Simulation summary

- monoclinic Ti2La2O5Se2 (C2/m): HSE06 hybrid DFT calculated least direct gap 1.66 eV, calculated band gap with spin-orbit coupling 1.49 eV, calculated least direct gap with spin-orbit coupling 1.49 eV
- orthorhombic RuBa2RbO5 (Immm): HSE06 hybrid DFT calculated least direct gap 2.74 eV
- orthorhombic SiH2ClF (Cmc21): HSE06 hybrid DFT calculated least direct gap 7.06 eV, calculated band gap with spin-orbit coupling 6.71 eV
- monoclinic Ce3KBr8 (C2/m): HSE06 hybrid DFT calculated least direct gap 1.10 eV
- monoclinic AcIO5 (C2/c): HSE06 hybrid DFT calculated least direct gap 3.26 eV, calculated band gap with spin-orbit coupling 3.16 eV, calculated least direct gap with spin-orbit coupling 3.28 eV
- orthorhombic ULi2Se3 (Cmmm): r2SCAN meta-GGA calculated least direct gap 0.73 eV, calculated band gap with spin-orbit coupling 0.59 eV
- trigonal Zn2CdK3F9 (P-3m1): HSE06 hybrid DFT calculated least direct gap 6.22 eV, calculated band gap with spin-orbit coupling 5.81 eV
- triclinic C12H5N5O2S6 (P-1): HSE06 hybrid DFT calculated least direct gap 0.86 eV, calculated band gap with spin-orbit coupling 0.82 eV